First-principles data

surface reaction cyclo[CH2CH2CH2CHCH](ads) → cyclo[CH2CH2CHCHCH](ads) + H(ads) on Rh(211) by rev-vdW-DF2 → carbon-hydrogen distance in the activated complex (bond being broken) 1.40 angstrom, imaginary frequency of the transition state (magnitude, rigid slab) 593 cm⁻¹, net Bader charge of the adsorbate at the transition state -0.03 e, change in forward activation energy on including zero-point energy -0.13 eV
monoclinic HfO2 [P2_1/c], Mg-C pair (Mg_Hf–C_O), most stable configuration of each charge state by DD-r2SCAN (remark: not checked against measurements) → relaxation volume ΔV_rel of the +2 charge state, Fermi energy at the valence band edge 0.3 Å³, Ω_rel for q = +2 with EF at the conduction-band minimum 2.8 Å³, dE_f/dε_∥ ((001) biaxial strain, tension positive, charge state +2, EF = E_VBM) -25 meV/%, strain derivative of the defect formation energy under uniaxial tension along [100], charge state +2, Fermi level at the VBM 6 meV/%
rutile SnO2, substitutional Fe on the Sn site (Fe_Sn), charge -1, spin 5/2, about D2h symmetry, nucleus: Sn with 6 O at 2.03 to 2.08 Å, 3.69 Å from the atom with the most spin, mean of 8 alike by r2SCAN on HSE06 geometries (remark: the isotropic part lacks core polarization) → ¹¹⁹Sn isotropic hyperfine parameter -18.2 MHz, anisotropic part (A∥ − a)/2 of the ¹¹⁹Sn hyperfine interaction -1.21 MHz
a-In–Ga–Zn–O with cation ratio In:Ga:Zn = 4:1:1, O atom (bonded to 4 In; to 3 In without the defect; 2.76 Å from the defect) at interstitial H (charge +1; as a hydroxyl; nearest metals Zn at 2.2 Å, Zn at 2.3 Å, In at 2.7 Å, In at 2.7 Å and In at 2.8 Å) by HSE06 on r2SCAN geometries (remark: such values missed their lab check; a learned potential made the glass; includes a lasting rearrangement of the glass) → ¹⁷O quadrupole coupling constant (C_Q) 4.13 MHz
amorphous Si3N4 with 4.3 NH2 and 4.3 NH per nm², reaction N-H* + Hf(OtBu)4 → N-Hf(OtBu)3* + tBuOH (Hf(OtBu)4 = tetrakis(tert-butoxo)hafnium) at a full inhibitor layer of acetic acid (bound by AcOH + NH2* → C2H3O2* + NH3; 4.3 per nm²), 1.16 nm² cell, gas at 10 Pa by transition-state theory on r2SCAN+rVV10 (remark: not checked against measurements; crowded by its periodic images; from a constrained structure, not a true saddle; its edge-sharing tetrahedra may be unusually reactive; one patch of a glass that a learned potential made; the slab has a lower form; with estimated vibrations) → Arrhenius activation energy for reaction from the adsorbed state (250 °C) 2.41 eV, log10 of the forward prefactor in s⁻¹ at 250 °C, with the adsorbed state as the initial state 10.0, decadic logarithm of the rate coefficient in s⁻¹ for reaction out of the adsorbed state at 250 °C -13.2
AlH(N(CH3)2) adsorbed on Al-terminated θ-CuAl2(001) by r2SCAN+rVV10//rev-vdW-DF2 (remark: the same calculation in rev-vdW-DF2 missed its lab check) → formation energy relative to Al(s), CH4(g), NH3(g) and H2(g) 0.62 eV
the gas-phase reaction SiH(NMe2)3 → Si(NMe2)3 + H by ωB97M-V//PBE0-D3(BJ) → bond dissociation enthalpy at 298 K 401.0 kJ/mol, reaction free energy at 298 K and 1 bar 362 kJ/mol, reaction free energy at 500 K and 1 bar 335 kJ/mol, reaction free energy at 700 K and 1 bar 308 kJ/mol
dissociation of gaseous SnF4(PH3) into SnF4 and PH3 by PBE0-D3(BJ)//ωB97X-D3(BJ) (remark: not checked against measurements) → bond dissociation energy (BDE) at 0 K 0.61 eV